First-principles data

At the ωB97M-V//ωB97X-D3(BJ) level, gaseous NI2 (name: nitrogen diiodide) shows an I 5p AO contribution to the excess-electron MO (fragmented anion) of 86 %, a N 2p AO contribution to the excess-electron MO (fragmented anion) of 9 % and a r_rms of the excess-electron orbital (fragmented anion) of 2.2 Å.